{"formula": "VTiC2", "sg": "P4/mmm, no. 123", "xc": "AM05", "density of states within about 0.2 eV of the Fermi level [states/eV per atom]": 0.407, "mean Fermi velocity [10⁵ m/s]": 4.514}
{"formula": "SnCo", "sg": "Pm-3m, no. 221", "xc": "r2SCAN meta-GGA", "net magnetic moment [μB per atom]": 0.50}
{"formula": "TaZrSi2", "sg": "R-3m", "case": "+2% biaxial strain in the (0001) plane", "xc": "DFT (PBEsol)", "volume [Å³ per atom]": 17.9}
{"formula": "YC6", "sg": "P63/mmc, no. 194", "xc": "DFT (PBEsol)", "volume [Å³ per atom]": 10.1}
{"formula": "AlGa2AsSb2", "sg": "P3m1, no. 156", "xc": "PBE+D3(BJ)", "formation energy [eV per atom]": -0.17}
{"formula": "MoNbS3Se", "sg": "P3m1, no. 156", "case": "+1.2% biaxial strain in the (10-10) plane", "xc": "rev-vdW-DF2", "volume [Å³ per atom]": 19.5}
{"formula": "Ti2SrBaO6", "sg": "Fm-3m, no. 225", "case": "-3% uniaxial strain along [001], other dimensions held", "xc": "rigid-ion Morse (force field)", "energy relative to the unstrained cell [meV/atom]": 9.284, "uniaxial stress, positive in tension [GPa]": -8.366}
{"formula": "ReMo3S4Te4", "sg": "Pm, no. 6", "case": "+1.6% biaxial strain in the (001) plane", "xc": "r2SCAN+D3(BJ)", "density of states within about 0.4 eV of the Fermi level [states/eV per atom]": 0.333, "energy relative to the unstrained cell [meV/atom]": 6.766, "mean in-plane stress, positive in tension [GPa]": 3.111}
{"formula": "Cu2Ru", "sg": "Fm-3m, no. 225", "xc": "DFT (PBE)", "volume [Å³ per atom]": 15.8}
{"formula": "TiNb2TaC4", "sg": "P2/m", "case": "+3.6% uniaxial strain along [010], other dimensions held", "xc": "r2SCAN+rVV10", "density of states within about 0.2 eV of the Fermi level [states/eV per atom]": 0.345, "energy relative to the unstrained cell [meV/atom]": 24.43, "uniaxial stress, positive in tension [GPa]": 18.88}
{"formula": "TiWO4", "sg": "Cmmm, no. 65", "xc": "DFT (PBEsol)", "lattice constant a [Å]": 6.631, "lattice constant b [Å]": 6.860, "lattice constant c [Å]": 2.840, "density [g/cm³]": 7.602, "mean distance to the nearest neighbour [Å]": 1.971, "shortest distance from Ti to its first shell of neighbours [Å]": 1.965}
{"formula": "NiPdBaAs2", "sg": "I-4m2, no. 119", "case": "+1% biaxial strain in the (110) plane", "xc": "vdW-DF", "density of states within about 0.2 eV of the Fermi level [states/eV per atom]": 0.779, "energy relative to the unstrained cell [meV/atom]": 1.218, "mean in-plane stress, positive in tension [GPa]": 0.597}
{"formula": "Zn3Mg4O7", "sg": "R-3m, no. 166", "case": "+2.25% uniaxial strain along [0001], other dimensions held", "xc": "DFT (PBEsol)", "calculated band gap [eV]": 2.53}
{"formula": "Ru2Ta", "sg": "Fd-3m, no. 227", "xc": "PET-OMat-S (machine-learned potential)", "formation energy [eV per atom]": -0.05}
{"formula": "OsBC", "sg": "P63mc", "xc": "DFT (PBE)", "lattice constant a [Å]": 2.762, "lattice constant c [Å]": 8.005, "density [g/cm³]": 13.38, "mean distance to the nearest neighbour [Å]": 1.810}
{"formula": "HfSrSb2S2", "sg": "P4mm, no. 99", "xc": "PET-OMAD-S (machine-learned potential)", "volume [Å³ per atom]": 23.7}